First-principles data

Crystal & Space group & Functional & Energy separation between the two highest valence bands [eV] \\
\hline
W2BiKO8 & C2/c, No. 15 & r²SCAN & 0.62 \\
Zn5K2P4 & Cmcm, No. 63 & r²SCAN & 0.00 \\
WZnCa2O6 & C2/m, No. 12 & r²SCAN & 0.08 \\
K2ZnSbS4H & P-1, No. 2 & r²SCAN & 0.00 \\
Ti2Ba3O7 & I4/mmm, No. 139 & r²SCAN & 0.00 \\
AgIrLi2H6 & P-3m1, No. 164 & r²SCAN & 0.00 \\
orthorhombic KCN & Pmmn, No. 59 & r²SCAN & 0.18 \\
SrTl2F8 & C2/m, No. 12 & r²SCAN & 0.02 \\
C25H27N3O4 & P1, No. 1 & r²SCAN+rVV10 & 0.07 \\
ScCsF4 & Pmmn, No. 59 & r²SCAN & 0.00 \\
Cs2GeSe3 & C2/m & r²SCAN+rVV10 & 0.01 \\
RaCl2 & Fm-3m, No. 225 & r²SCAN+rVV10 & 0.00 \\
Sb2OF8 & P2/c & r²SCAN+rVV10 & 0.00 \\
Cu2SrSe2 & Fddd, No. 70 & r²SCAN & 0.21 \\
C9H11NO6S & P-1, No. 2 & r²SCAN+rVV10 & 0.17 \\
LaLiOSe & P4/nmm, No. 129 & r²SCAN & 0.00 \\
Sr2HCl2F & P-4m2, No. 115 & r²SCAN & 1.29 \\
NaLiScF5 & C2/c & r²SCAN & 0.02 \\
Sm2ZnS2O14Te2 & P-1, No. 2 & r²SCAN & 0.34 \\
CsCu2I3 & Cmcm & r²SCAN+rVV10 & 0.36 \\
Mg3SrGeN4 & Cm, No. 8 & r²SCAN & 0.21 \\
Ca2SiSe4 & Pnma, No. 62 & r²SCAN+rVV10 & 0.00 \\
Cr2NdCsO8 & P2/c, No. 13 & r²SCAN & 0.00 \\
CdNaSe & P-1, No. 2 & r²SCAN+rVV10 & 0.89 \\
C9H3BrOS2 & P-1, No. 2 & r²SCAN+rVV10 & 0.05 \\
BiPbCsCl6 & P312, No. 149 & r²SCAN+rVV10 & 0.14 \\
Au2CaF8 & P4/mcc, No. 124 & r²SCAN & 0.00 \\
Y(OH)2F & P21/m & r²SCAN & 0.17 \\
BaSrYNbO6 & P222 & r²SCAN & 0.00 \\
K2ZrAs2O6 & P-3m1 & r²SCAN & 0.76 \\
C3H12BN & R3m, No. 160 & r²SCAN+rVV10 & 0.00 \\
PbTl2P2O7 & R32, No. 155 & r²SCAN & 1.29 \\